Calculations on Mg3CdZn4O8 (C2) with r2SCAN+D3(BJ)-ATM yield an E_f of -2.0 eV atom⁻¹.